Computed values

BaGeSiO5 (No. 33), carriers: electrons
functional: HSE06
electron mass in HSE06, in the lightest direction: 0.48 mₑ
electron mass in HSE06, in the heaviest direction: 0.49 mₑ
assured density-of-states mass of the electrons in HSE06: 0.48 mₑ
complexity factor of the electrons in HSE06: 1
assured complexity factor of the electrons in HSE06: 1
least vertical distance from the electrons' band to the next, near its edge, in HSE06: 0.70 eV

CsSc3S4 (No. 166), (0001) facet
functional: r2SCAN+rVV10
surface energy: 0.48 J/m2

NaMgAlH6 (No. 163)
functional: HSE06
calculated band gap: 4.70 eV

eulytite (Bi4Si3O12)
functional: HSE06
net moment: 0.00 μB/atom

ZrVGe (No. 129), (001) facet
functional: r2SCAN
work function: 2.77 eV

RbMgAlS3 (No. 20)
functional: r2SCAN+rVV10
energy of formation: -1.42 eV/atom

K4BaY6S12 (No. 12)
functional: r2SCAN+rVV10
bulk modulus: 44 GPa

KLaSe2 (No. 166)
functional: r2SCAN+rVV10
density: 4.38 g/cm³
cohesive energy: 4.74 eV/atom